First-principles data

## monoclinic SrBiO3, interstitial selenium atom
r2SCAN meta-GGA results
ΔV_rel(Se_i): 49.5 Å3
total magnetic moment of the cell with one extra Se atom relative to the pristine cell: 0.00 Bohr magnetons

## RbLaMo2O8 (space group P4/nnc)
HSE06 hybrid DFT results
net magnetization: 0.0 Bohr magnetons per atom

## Lu2O3 (lutetia) (space group Ia-3)
HSE06 hybrid DFT results
theoretical Eg (direct): 5.36 eV
measured: band gap = 5.8 eV (cubic)

## NbRhGe (space group Pnma)
r2SCAN meta-GGA results
bulk modulus K: 221 GPa

## CoBe3 (space group I4/mmm), (101) facet
r2SCAN meta-GGA results
E_surf: 2.7 J/m²

## Sc7As2Te2 (space group Imm2), (010) surface
RPBE results
DFT-RPBE adsorption energy Ead of molecularly adsorbed H2O: -0.85 eV

## Nb2BeSi (space group P2_1/m)
r2SCAN meta-GGA results
formation enthalpy: -0.6 eV per atom

## FeSbTe (space group P2_1/c)
r2SCAN meta-GGA results
modulus of rigidity: 63 GPa
tensile modulus: 145 GPa

## IrSbTe (space group P213)
r2SCAN+rVV10 results
formation enthalpy: -0.5 eV per atom

## PuRh3 (space group Pm-3m)
r2SCAN meta-GGA results
max. atomic moment: 4.03 Bohr magnetons
μ_0M_s: 0.00 T
magnitude of the spin polarisation of the Fermi-level density of states: 0.00 %
energy change from FM to the most stable non-FM ordering: -10 meV per magnetic atom

## Hf3OsCu2 (space group P4/mmm)
r2SCAN meta-GGA results
formation enthalpy: -0.3 eV per atom

## BaLaSi2 (space group Cmcm), interstitial nitrogen atom
r2SCAN meta-GGA results
interstitial nitrogen binding energy: 0.99 eV
ΔV_rel(N_i): 0.7 Å3
total magnetic moment of the cell with one extra N atom relative to the pristine cell: 0.07 Bohr magnetons

## ZrVFe (space group Amm2), (311) surface
r2SCAN meta-GGA results
E_surf: 2.3 J/m²

## Ca4Sb2Te (space group I-42d), (211) surface
r2SCAN meta-GGA results
remark: perhaps lowered by a distortion
E_surf: 0.7 J/m²

## Sc4CS2 (space group Cmmm)
r2SCAN+rVV10 results
bulk modulus K: 94 GPa

## Ag2HgSnS4 (space group I-42m)
the study of doping limits (r2SCAN, against HSE06's band edges) results
CBM energy minus n-type Fermi-level pinning energy: -0.12 eV
EF − EV at the p-type doping limit: 0.33 eV